Calculated properties

Formula  Space group  Theory  Calculated band gap [eV]
In2Si2O7  C2/m  PBE0@PBE  5.5